Computed values

Within r2SCAN, an O atom (bonded to 2 In and 1 Ga; 2.83 Å from the defect) at an O vacancy holding one H (charge +1; as H on metal; the missing O was bonded to 3 In and 1 Ga; nearest metals In at 1.9 Å, In at 2.2 Å, In at 2.6 Å, Ga at 2.7 Å and In at 3.8 Å) in amorphous InGaZnO_x (In/Ga/Zn molar ratio 3/2/1) (remark: not checked against measurements; a learned potential made the glass; without the cell's charged background, about 0.2 eV higher per unit of positive charge; with the core hole its sign may differ) is found to have an initial-state O 1s binding-energy shift (relative to its element's mean in the defect-free film) of 0.08 eV and an initial-state O 1s binding-energy shift (relative to the same atom without the defect) of 0.14 eV.